Simulation summary

Formula & System & Method & Remark & Result \\
\hline
the aqueous cleavage of the Si-C bond of SiF3-CH3 (a cluster model of a low-k organosilicate) by OH⁻ with N(CH3)4⁺ & 3 further explicit waters, etchant at 1 mol/L, its parts already together, associative path & PBE0-D3(BJ)/SMD//B3LYP-D4 & this method missed its lab check & Δ‡G at 25 °C (greatest increase from the reactants or any preceding local minimum) 142.6 kJ/mol; log10(k_Eyring/s⁻¹) per bond at 25 °C with 1 mol/L pre-associated etchant -12.2 \\
the aqueous cleavage of the Si-C bond of Si(OH)3-CH2SiH3 (a cluster model of SiC or SiCO) by HF2⁻ & 6 further explicit waters, etchant at 1 mol/L, associative path & ωB97M-V/C-PCM//B3LYP-D4 & this method missed its lab check & Δ‡G at 25 °C (greatest increase from the reactants or any preceding local minimum) 146.5 kJ/mol; log10 of the per-bond transition state theory rate in s⁻¹ at 25 °C in 1 M etchant -12.9 \\
aqueous cleavage of the Si-N bond of Si(NHSiH3)2F-NHSiH3 (a cluster model of silicon nitride) by water (helped by NH4⁺) & 3 extra explicit H2O, [etchant] = 1 M, associative pathway & ωB97M-V/C-PCM//B3LYP-D4 & this method missed its lab check; ωB97M-V's Si-N barriers are far below those from measured etch rates & Δ‡G at 25 °C (greatest increase from the reactants or any preceding local minimum) 83.1 kJ/mol; log10 of the per-bond transition state theory rate in s⁻¹ at 25 °C in 1 M etchant -1.8 \\
HF2⁻-induced aluminum–nitrogen bond scission in [Al(OH)3–NH2]⁻(aq) (a molecular model of AlN under basic conditions) & 1 M etchant, 3 more waters treated explicitly, bond from the metal to the incoming group forms first & ωB97M-V/C-PCM//B3LYP-D4 & this method missed its lab check; continuum solvation is poor at so high a charge; the metal has fewer neighbors than in many solids, so may react far more easily than its film; the metal may hold too few waters; ωB97M-V's barriers on metals are below measured ones & Δ‡G at 25 °C (greatest increase from the reactants or any preceding local minimum) 15.0 kJ/mol; log10 of the per-bond transition state theory rate in s⁻¹ at 25 °C in 1 M etchant 10.2 \\
aqueous cleavage of the Si-O bond of Si(OSi(OH)3)2F-OSi(OH)3 (a cluster model of SiO2) by water (helped by H3PO4) & 3 extra explicit H2O, [etchant] = 1 M, associative pathway & ωB97M-V/SMD//B3LYP-D4 & this method missed its lab check & Δ‡G at 25 °C (greatest increase from the reactants or any preceding local minimum) 66.7 kJ/mol; log10 of the per-bond transition state theory rate in s⁻¹ at 25 °C in 1 M etchant 1.1; per-bond log_10(k_TST/L mol⁻¹ s⁻¹) at 25 °C in the dilute limit 1.1 \\
the aqueous cleavage of the Si-H bond of SiH(SiH3)2-H (a cluster model of silicon) by F⁻ & 1 further explicit water, etchant at 1 mol/L, associative path & DLPNO-CCSD(T)/CBS//B3LYP-D4 plus ωB97M-V/SMD solvation & this method missed its lab check; with so few waters the separated reactants lie too high, so the etchant seems too reactive & Δ‡G at 25 °C (greatest increase from the reactants or any preceding local minimum) 78.0 kJ/mol; log10 of the per-bond transition state theory rate in s⁻¹ at 25 °C in 1 M etchant -0.9 \\
Ge-Si bond oxidation in SiGe (modeled as a Ge(OH)3-SiH3 cluster) by peracetic acid (PAA) in aqueous solution & extra explicit H2O: 3, etchant: 1 mol/L, reaction type: multistep oxidation & LC-ωPBE-D3(BJ)/SMD//B3LYP-D4 & this method missed its lab check; ωB97M-V's barriers for Ge and SiGe are far above those from measured etch rates & Δ‡G at 25 °C (greatest increase from the reactants or any preceding local minimum) 85.4 kJ/mol; log10 of the per-bond transition state theory rate in s⁻¹ at 25 °C in 1 M etchant -2.2 \\
aqueous cleavage of the Si-Si bond of SiH2(OH)-SiH2BH3⁻ (a cluster model of boron-doped silicon) by F⁻ & 1 M etchant, 3 more waters treated explicitly, associative channel, distinct from the lowest-lying path found & DLPNO-CCSD(T)/CBS//B3LYP-D4 plus ωB97M-V/SMD solvation & this method missed its lab check; rough, as a constrained structure stands in for a saddle; continuum solvation is poor at so high a charge & Δ‡G at 25 °C (greatest increase from the reactants or any preceding local minimum) 134.4 kJ/mol \\
water-induced Si-C bond scission in the Si(OH)3-CH2SiH3 cluster model of SiC or SiCO in aqueous solution & no further explicit waters, etchant at 1 mol/L, an alternative to the lowest path found, dissociative path & LC-ωPBE-D3(BJ)/SMD//B3LYP-D4 & this method missed its lab check & Δ‡G at 25 °C (greatest increase from the reactants or any preceding local minimum) 216.7 kJ/mol \\
Si–O bond cleavage in Si(NH2)3-OSiH3 (silicon oxynitride cluster model) by H2O in aqueous solution & 3 further explicit waters, in pure water, a second alternative to the lowest path found, associative path & PBE0-D3(BJ)/SMD//B3LYP-D4 & this method missed its lab check & Δ‡G at 25 °C (greatest increase from the reactants or any preceding local minimum) 82.2 kJ/mol \\
aqueous oxidation of the Si-H bond of Si(AsH2)(SiH3)(OH)-H (a cluster model of silicon with arsenic) by peracetic acid & +3 explicit H2O, 1 M etchant, 1-step oxidation & PBE0-D3(BJ)/SMD//B3LYP-D4 & this method missed its lab check & Δ‡G at 25 °C (greatest increase from the reactants or any preceding local minimum) 94.2 kJ/mol; log10 of the per-bond transition state theory rate in s⁻¹ at 25 °C in 1 M etchant -3.7 \\
H2SO4-assisted hydrolysis of the Si–O bond in the SiO2 cluster model Si(OSiH3)F2-OSiH3 in aqueous solution & 3 more waters included explicitly, 1 mol dm⁻³ etchant with its components already associated, proceeds associatively & r2SCAN-D4/SMD//B3LYP-D4 & this method missed its lab check & Δ‡G at 25 °C (greatest increase from the reactants or any preceding local minimum) 58.6 kJ/mol; log10(k_Eyring/s⁻¹) per bond at 25 °C with 1 mol/L pre-associated etchant 2.5 \\
HF2⁻ attack on a Si(OH)3-OSi(OH)3 cluster representing SiO2 with Si–O bond rupture in aqueous medium & 3 extra explicit H2O, [etchant] = 1 M, associative pathway & r2SCAN-D4/SMD//B3LYP-D4 & this method missed its lab check & Δ‡G at 25 °C (greatest increase from the reactants or any preceding local minimum) 45.5 kJ/mol; log10 of the per-bond transition state theory rate in s⁻¹ at 25 °C in 1 M etchant 4.8 \\
aqueous cleavage of the Ti-N bond of Ti(NH2)3-NHTi(NH2)3 (a cluster model of a nitrogen-rich nitride of Ti) by OH⁻ & 3 additional explicit water molecules, 1 M etchant, hydrolysis & r2SCAN-D4/SMD//B3LYP-D4 & this method missed its lab check; the metal has fewer neighbors than in many solids, so may react far more easily than its film; the metal may hold too few waters; ωB97M-V's barriers on metals are below measured ones; forms with a further bridge, which can be much lower, were left out & Δ‡G at 25 °C (greatest increase from the reactants or any preceding local minimum) 28.2 kJ/mol; log10 of the per-bond transition state theory rate in s⁻¹ at 25 °C in 1 M etchant 7.8 \\
aqueous cleavage of the Si-Cl bond of Si(OSiH3)2(OH)-Cl (a cluster model of SiO2 with leftover Cl) by acid hydrolysis with H3O⁺ & 3 extra explicit H2O, [etchant] = 1 M, associative pathway & LC-ωPBE-D3(BJ)/SMD//B3LYP-D4 & this method missed its lab check; probably too high, as the hydronium must stay beside the bond & Δ‡G at 25 °C (greatest increase from the reactants or any preceding local minimum) 74.5 kJ/mol; log10 of the per-bond transition state theory rate in s⁻¹ at 25 °C in 1 M etchant -0.3 \\
cleavage of the Si–N bond by HF in water for the Si(NH2)3-N(CH3)SiH3 cluster model of SiCN & 3 extra explicit H2O, [etchant] = 1 M, associative pathway & PBE0-D3(BJ)/SMD//B3LYP-D4 & this method missed its lab check; probably overstates the barrier, as another protonated group would leave first; ωB97M-V's Si-N barriers are far below those from measured etch rates & Δ‡G at 25 °C (greatest increase from the reactants or any preceding local minimum) 43.3 kJ/mol; log10 of the per-bond transition state theory rate in s⁻¹ at 25 °C in 1 M etchant 5.2 \\
Si–N bond cleavage by aqueous OH⁻ in the silicon nitride cluster model Si(NH2)2F-NHSiH3 & 1 M etchant, 2 more waters treated explicitly, associative channel, distinct from the lowest-lying path found & DLPNO-CCSD(T)/CBS//B3LYP-D4 plus ωB97M-V/SMD solvation & this method missed its lab check; ωB97M-V's Si-N barriers are far below those from measured etch rates & Δ‡G at 25 °C (greatest increase from the reactants or any preceding local minimum) 53.4 kJ/mol \\
HF2⁻ attack on an YF2(H2O)-OY(OH)2(H2O) cluster representing Y2O3 with Y–O bond rupture in aqueous medium & 1 M etchant, 3 more waters treated explicitly, bond from the metal to the incoming group forms first & ωB97M-V/C-PCM//B3LYP-D4 & this method missed its lab check; rough, as its top isn't a saddle; the metal has fewer neighbors than in many solids, so may react far more easily than its film; the metal may hold too few waters; ωB97M-V's barriers on metals are below measured ones; forms with a further bridge, which can be much lower, were left out & Δ‡G at 25 °C (greatest increase from the reactants or any preceding local minimum) 59.1 kJ/mol; log10 of the per-bond transition state theory rate in s⁻¹ at 25 °C in 1 M etchant 2.4 \\
aqueous cleavage of the Si-N bond of Si(OH)3-NHSiH3 (a cluster model of silicon nitride) by water (helped by acetic acid) & 3 extra explicit H2O, [etchant] = 1 M, associative pathway & r2SCAN-D4/SMD//B3LYP-D4 & this method missed its lab check; ωB97M-V's Si-N barriers are far below those from measured etch rates & Δ‡G at 25 °C (greatest increase from the reactants or any preceding local minimum) 40.6 kJ/mol; log10 of the per-bond transition state theory rate in s⁻¹ at 25 °C in 1 M etchant 5.7 \\
the aqueous cleavage of the Si-N bond of Si(NHSiH3)2(NH2)-NHSiH3 (a cluster model of silicon nitride) by water & 3 further explicit waters, in pure water, associative path & ωB97M-V/SMD//B3LYP-D4 & this method missed its lab check; ωB97M-V's Si-N barriers are far below those from measured etch rates & Δ‡G at 25 °C (greatest increase from the reactants or any preceding local minimum) 85.8 kJ/mol; log10 of the reaction rate per bond in 1/s from the Eyring equation for pure water at 25 °C -2.2 \\
HF2⁻ attack on a TiF3-OTi(OH)3 cluster representing TiO2 with Ti–O bond rupture in aqueous medium & 1 M etchant, 3 more waters treated explicitly, bond from the metal to the incoming group forms first & r2SCAN-D4/SMD//B3LYP-D4 & this method missed its lab check; the metal has fewer neighbors than in many solids, so may react far more easily than its film; the metal may hold too few waters; ωB97M-V's barriers on metals are below measured ones; forms with a further bridge, which can be much lower, were left out & Δ‡G at 25 °C (greatest increase from the reactants or any preceding local minimum) 40.7 kJ/mol; log10 of the per-bond transition state theory rate in s⁻¹ at 25 °C in 1 M etchant 5.7 \\
OH⁻ attack on a Si(OH)3-OSiH3 cluster representing SiO2 with Si–O bond rupture in aqueous medium & 1 further explicit water, etchant at 1 mol/L, associative path & ωB97M-V/SMD//B3LYP-D4 & this method missed its lab check; with so few waters the separated reactants lie too high, so the etchant seems too reactive & Δ‡G at 25 °C (greatest increase from the reactants or any preceding local minimum) 48.5 kJ/mol; log10 of the per-bond transition state theory rate in s⁻¹ at 25 °C in 1 M etchant 4.3; per-bond log_10(k_TST/L mol⁻¹ s⁻¹) at 25 °C in the dilute limit 9.7 \\
the aqueous oxidation of the Ge-Ge bond of Ge(GeH3)3-GeH3 (a cluster model of germanium) by peracetic acid & 3 further explicit waters, etchant at 1 mol/L, one-step oxidation & LC-ωPBE-D3(BJ)/SMD//B3LYP-D4 & this method missed its lab check; B3LYP-D4 and ωB97M-V disagree, so the saddle may be misplaced; ωB97M-V's barriers for Ge and SiGe are far above those from measured etch rates & Δ‡G at 25 °C (greatest increase from the reactants or any preceding local minimum) 176.0 kJ/mol; log10 of the per-bond transition state theory rate in s⁻¹ at 25 °C in 1 M etchant -18.0 \\
aqueous Ge-O scission with H2O2 as the etching species (no O-O cleavage, GeF3-OGe(OH)3 cluster for GeO2) & 3 extra explicit H2O, [etchant] = 1 M, associative pathway & r2SCAN-D4/SMD//B3LYP-D4 & this method missed its lab check & Δ‡G at 25 °C (greatest increase from the reactants or any preceding local minimum) 38.0 kJ/mol; log10 of the per-bond transition state theory rate in s⁻¹ at 25 °C in 1 M etchant 6.1 \\